Calculated properties

When HfTa5Nb6 [Immm] is calculated with r2SCAN, the spectral width of the indefinite-permittivity range is 0.00 eV and the avg. Im ε_inter for λ from 800 to 2500 nm is 26.
We ran r2SCAN on NiPt3Sc4 [#47] and found that its spectral width of the indefinite-permittivity range is 0.00 eV and its avg. Im ε_inter for λ from 800 to 2500 nm is 11.
We ran r2SCAN on Y6AuSe3S2 [C2/m] and found that its spectral width of the indefinite-permittivity range is 0.00 eV and its avg. Im ε_inter for λ from 800 to 2500 nm is 28.
We ran r2SCAN on Pt3Sn2Sr [#191] and found that its spectral width of the indefinite-permittivity range is 0.00 eV and its avg. Im ε_inter for λ from 800 to 2500 nm is 28.